DFT results

crystal & symmetry & functional & remark & mixing energy relative to SrTiO₃ and BaTiO₃ in the I4/mcm structure [meV atom⁻¹] \\
\hline
Ba1 O6 Sr1 Ti2 & Fm3̄m & DFT-PBEsol & doubtful: the cell and its end members may not have kept one structure & 6.226 \\